MACE-MPA-0 (machine-learned potential) run on Bi2Pd in No. 139, As substitutional on Bi, -1.2% (001) epitaxial strain, dopant fraction 1/18 (remark: doubtful: it includes the strain energy of another functional's geometry) finished: substitution energy = 0.24 eV
PBEsol run on Al10InGaN12 in C2/m finished: volume = 8.8 Å³ per atom
PET-MAD-S 1.6 (machine-learned potential) run on HfC in P63/mmc, (0001) surface, 11.6 Å film finished: surface energy = 1.79 J/m² [measured: HfC (phase not stated): mean surface energy 2.13 J/m² (1723 K, multiphase equilibrium)]
LDA run on Al2O3 in R3m, neutral Al vacancy (5-fold site), 35-atom cell, O-rich (remark: doubtful: it includes the strain energy of another functional's geometry) finished: formation energy = 3.81 eV